Computed values

| formula | symmetry | system | method | remark | density of states within about 0.4 eV of the Fermi level [states/eV per atom] |
|---|---|---|---|---|---|
| C2HfZr | P4/mmm | neutral carbon-site vacancy (next to 2 Hf and 4 Zr), calculated in a cell of 32 atoms | PBE | - | 0.206 |
| GeSi3Sn2 | P3m1 | - | LDA | - | 0.105 |
| LaSi2Ti | Pmc2_1 | - | RPBE | - | 0.806 |
| Ti2ZrNbGe2Si6 | C222 | - | PBE | - | 0.293 |
| HfN4NbZr2 | P-6m2 | oxygen substitutional on nitrogen (next to 3 Nb and 3 Zr), 1 out of 16 | PBEsol | - | 0.337 |
| SiSn | P3m1 | aluminum substitutional on silicon (site 2 of 4), dopant: Al, 25% | PBEsol | - | 0.217 |
| TiTaAl2 | Pmmm | neutral Al-on-Ta antisite, 32-atom cell | PBEsol | - | 0.609 |
| dhcp Cu | - | - | PBEsol | - | 0.296 |
| GaIn4Sb5 | R3m | - | LDA | doubtful | 0.043 |
| Hf5ZrN6 | C2/m | - | PBE | - | 0.288 |
| C2TaZr | P4/mmm | neutral interstitial oxygen, calculated in a cell of 32 atoms | LAK | - | 0.226 |
| Ba2TaSnO6 | P4/mmm | neutral Ta-on-Sn antisite, 40-atom cell | r2SCAN+rVV10+SOC | - | 0.176 |
| Ti4Nb3Al9 | P4/mmm | Zr substituting for Ti (site 3 of 3), 1 in 8 | LDA | - | 0.645 |
| CoNi3Si8 | Cmmm | gold substitutional on nickel (site 1 of 2), 1 out of 6 | r2SCAN | - | 0.237 |
| As2BaPt2Sr | P-3m1 | potassium substitutional on barium, 1 out of 4 | PBEsol | doubtful | 0.545 |
| Co2NiSi6 | P-3m1 | iron substitutional on cobalt, dopant: Fe, 12.5% | PBE | - | 0.287 |